Compound & Symmetry & Case & Functional & Lowest optical phonon frequency at Γ (imaginary shown as negative) [cm^-1] \\
\hline
hexagonal Hf₃S & P6₃22, No. 182 & - & LDA & 43.80 \\
orthorhombic La₄Au₃Ag & Pmm2, No. 25 & - & PBEsol & 17.14 \\
tetragonal TiAl₈ & I4/mmm, No. 139 & - & PBEsol & 131.0 \\
tetragonal GdBi₂O₄Cl & P4/mmm, No. 123 & biaxially strained by -3% in the (001) plane & MACE-MPA-0 (machine-learned potential) & 59.26 \\